* SrCaTi2O6 in I-42m, +1.6% biaxial strain in the (001) plane: PBEsol a 5.499 Å, length of lattice vector c 7.735 Å, ρ 4.535 g/cm³, mean nearest-neighbor separation 2.067 Å, shortest O–X distance (X in the first shell) 1.934 Å, maximum distance from O to its first-shell neighbors 1.974 Å
* La4N2S3 in Pnnm: r2SCAN+D3(BJ)-ATM (remark: without LO-TO splitting) highest phonon wavenumber at q = 0 (without LO–TO splitting) 513 cm-1